Computed values

Compound; Space group; Method; Remark; Magnetic moment [μ_B/atom]
Hf4NiSi; #124; r2SCAN; the magnetic order is undecided; 0.07